Computed values

Compound, Symmetry, Case, Theory, Principal ¹³C hyperfine value (smallest in size) [MHz], Principal ¹³C hyperfine value (middle in size) [MHz], Principal ¹³C hyperfine value (largest in size) [MHz], Core-polarization part of the isotropic ¹³C hyperfine coupling [MHz]
carbon (C), Fd-3m, "B_C-B_C associate, charge -1, spin 1/2, about D3d symmetry, nucleus: C with 4 C at 1.53 to 1.55 Å, 2.54 Å from the atom with the most spin, mean of 12 alike", DFT-HSE06, -0.18, 1.13, -1.17, -0.42
4H-carborundum, -, "complex of a missing C atom and vanadium substituting for Si, 4H polytype, charge +1, spin 1, on the hexagonal site of C and the hexagonal site of Si, about C3v symmetry, nucleus: C with 4 Si at 1.88 to 1.89 Å, 3.83 Å from the atom with the most spin, mean of 3 alike", DFT-HSE06, 0.53, 0.54, 1.57, -0.01